{"compound": "bare C54-TiSi2(001)", "system": "surface Ti atom (bonded to H and 8 Si, and to C of the adsorbate; level with the adsorbate-free surface's top heavy atom) beside reacted Pt(MeCp)Me3 (split into C3H9Pt (on Si and Ti) and C6H7 (on Ti)), coverage 0.64 per nm²", "method": "RPBE ΔSCF on r²SCAN+rVV10 geometries", "remark": "its lab check passed, but had no case like this; the thin slab distorts; the surface is metastable, as it has a lower form; other products may be lower", "Ti 2p3/2 relative binding energy (substrate line set to zero) [eV]": 0.68}
{"compound": "bare TiN(100)", "system": "surface Ti atom (bonded to 5 N, and to F of the adsorbate; level with the adsorbate-free surface's top heavy atom; one of 4 alike) beside the adsorbed product of the step MoF6 → MoF5* + F*, coverage 0.86 per nm²", "method": "RPBE ΔSCF on r²SCAN+rVV10 geometries", "remark": "its lab check passed, but had no case like this; the program warned about the relaxation's electronic state; may be in another magnetic state; the product may have lower forms; may include a change of magnetic state", "Ti 2p3/2 relative binding energy (substrate line set to zero) [eV]": -0.30}